First-principles data

gaseous RuFCl2, name: dichlorofluororuthenium by G0W0@ωB97X-D3(BJ)//ωB97X-D3(BJ) (remark: not checked against measurements) → binding energy of occupied level 1 (counted from the highest, with levels of like energy grouped) 10.0 eV, binding energy of occupied level 2 (counted from the highest, with levels of like energy grouped) 10.6 eV, binding energy of occupied level 3 (counted from the highest, with levels of like energy grouped) 10.9 eV, binding energy of occupied level 4 (counted from the highest, with levels of like energy grouped) 11.4 eV, binding energy of occupied level 5 (counted from the highest, with levels of like energy grouped) 11.6 eV, binding energy of occupied level 6 (counted from the highest, with levels of like energy grouped) 11.8 eV
gaseous SiHBr, name: bromosilylene by G0W0@ωB97X-D3(BJ)//ωB97X-D3(BJ) → binding energy of occupied level 1 (counted from the highest, with levels of like energy grouped) 9.4 eV, binding energy of occupied level 2 (counted from the highest, with levels of like energy grouped) 11.4 eV, binding energy of occupied level 3 (counted from the highest, with levels of like energy grouped) 12.8 eV, binding energy of occupied level 4 (counted from the highest, with levels of like energy grouped) 16.9 eV
gaseous TeO2(OH)2, name: dihydroxodioxotellurium by G0W0@ωB97X-D3(BJ)//ωB97X-D3(BJ) → binding energy of occupied level 1 (counted from the highest, with levels of like energy grouped) 12.0 eV
gaseous SiMe(NHMe), name: methyl(methylamido)silicon by G0W0@ωB97X-D3(BJ)//ωB97X-D3(BJ) → binding energy of occupied level 1 (counted from the highest, with levels of like energy grouped) 8.4 eV, binding energy of occupied level 2 (counted from the highest, with levels of like energy grouped) 10.0 eV, binding energy of occupied level 3 (counted from the highest, with levels of like energy grouped) 11.9 eV, binding energy of occupied level 4 (counted from the highest, with levels of like energy grouped) 13.8 eV, binding energy of occupied level 5 (counted from the highest, with levels of like energy grouped) 14.0 eV, binding energy of occupied level 6 (counted from the highest, with levels of like energy grouped) 14.3 eV
gaseous Mg(NH2)(NHtBu), name: amido(tert-butylamido)magnesium by G0W0@ωB97X-D3(BJ)//ωB97X-D3(BJ) → binding energy of occupied level 1 (counted from the highest, with levels of like energy grouped) 8.0 eV
gaseous SnCl2(py), name: dichloro(pyridine)tin by G0W0@ωB97X-D3(BJ)//ωB97X-D3(BJ) → binding energy of occupied level 1 (counted from the highest, with levels of like energy grouped) 8.9 eV
gaseous SnCl4(OH2), name: aquatetrachlorotin by G0W0@ωB97X-D3(BJ)//ωB97X-D3(BJ) → binding energy of occupied level 1 (counted from the highest, with levels of like energy grouped) 11.6 eV
gaseous TiF4(PH3), name: tetrafluoro(phosphine)titanium by G0W0@ωB97X-D3(BJ)//ωB97X-D3(BJ) (remark: not checked against measurements) → binding energy of occupied level 1 (counted from the highest, with levels of like energy grouped) 11.6 eV, binding energy of occupied level 2 (counted from the highest, with levels of like energy grouped) 14.5 eV, binding energy of occupied level 3 (counted from the highest, with levels of like energy grouped) 14.8 eV, binding energy of occupied level 4 (counted from the highest, with levels of like energy grouped) 15.0 eV, binding energy of occupied level 5 (counted from the highest, with levels of like energy grouped) 15.3 eV, binding energy of occupied level 6 (counted from the highest, with levels of like energy grouped) 15.9 eV
gaseous CrO2(NMe2)2, name: bis(dimethylamido)dioxochromium by G0W0@ωB97X-D3(BJ)//ωB97X-D3(BJ) (remark: not checked against measurements) → binding energy of occupied level 1 (counted from the highest, with levels of like energy grouped) 8.2 eV, binding energy of occupied level 2 (counted from the highest, with levels of like energy grouped) 9.8 eV, binding energy of occupied level 3 (counted from the highest, with levels of like energy grouped) 10.7 eV, binding energy of occupied level 4 (counted from the highest, with levels of like energy grouped) 11.4 eV, binding energy of occupied level 5 (counted from the highest, with levels of like energy grouped) 12.1 eV, binding energy of occupied level 6 (counted from the highest, with levels of like energy grouped) 12.2 eV
gaseous Ir(PF3)4, name: tetrakis(trifluorophosphine)iridium by G0W0@ωB97X-D3(BJ)//ωB97X-D3(BJ) (remark: not checked against measurements) → binding energy of occupied level 1 (counted from the highest, with levels of like energy grouped) 7.9 eV, binding energy of occupied level 2 (counted from the highest, with levels of like energy grouped) 9.5 eV, binding energy of occupied level 3 (counted from the highest, with levels of like energy grouped) 9.8 eV, binding energy of occupied level 4 (counted from the highest, with levels of like energy grouped) 10.1 eV, binding energy of occupied level 5 (counted from the highest, with levels of like energy grouped) 10.4 eV, binding energy of occupied level 6 (counted from the highest, with levels of like energy grouped) 11.8 eV
gaseous Sc(allyl)3, name: tris(allyl)scandium by G0W0@ωB97X-D3(BJ)//ωB97X-D3(BJ) (remark: not checked against measurements) → binding energy of occupied level 1 (counted from the highest, with levels of like energy grouped) 7.7 eV, binding energy of occupied level 2 (counted from the highest, with levels of like energy grouped) 7.8 eV, binding energy of occupied level 3 (counted from the highest, with levels of like energy grouped) 8.0 eV, binding energy of occupied level 4 (counted from the highest, with levels of like energy grouped) 11.0 eV, binding energy of occupied level 5 (counted from the highest, with levels of like energy grouped) 12.2 eV, binding energy of occupied level 6 (counted from the highest, with levels of like energy grouped) 12.8 eV
gaseous ZnEt2, name: diethylzinc (DEZ) by G0W0@ωB97X-D3(BJ)//ωB97X-D3(BJ) → binding energy of occupied level 1 (counted from the highest, with levels of like energy grouped) 8.8 eV